DFT results

1. clean Ge(001) 2×1, reaction GeH3Cl(g) → GeH3* + Cl* (dissociative adsorption; the two halves go to facing atoms of two dimer rows) at whichever two nearby dimer atoms give the lowest path (bare Ge and bare Ge), 2.56 nm² supercell: r²SCAN+rVV10 length of the new Ge-Ge bond in the product 2.43 Å, length of the new Cl-Ge bond in the product 2.22 Å